Simulation summary

crystal & space group & theory & remark & enthalpy of formation [eV atom⁻¹] \\
\hline
tetragonal Zr5IrGa2 & I4/mmm & optB88-vdW & doubtful: it includes the strain energy of another functional's geometry & -0.5 \\